Simulation summary

Q: What does HSE give for the Sn_Si–C_i complex in Si (charge -1, spin 1/2, about Cs symmetry, nucleus: Si with 1 C at 1.79 Å, 2 Si at 2.31 Å and 1 Sn at 2.62 Å, 2.67 Å from the atom with the most spin) (remark: probably depends on the cell's size; the isotropic part lacks core polarization)?
A: The ²⁹Si a_iso is -50.6 MHz and the silicon-29 dipolar hyperfine coupling constant (A∥ − A_iso)/2 is -1.62 MHz.